- Mo₂Fe (space group Fmmm), +2% uniaxial strain along [001]: vdW-DF-C09 electronic DOS in a window of about ±0.2 eV centered on the Fermi energy 0.689 states/eV per atom, mean Fermi speed 5.274 10⁵ m/s, spin polarisation in the vicinity of the Fermi level 7.34 %, max. atomic spin moment ms 2.260 μB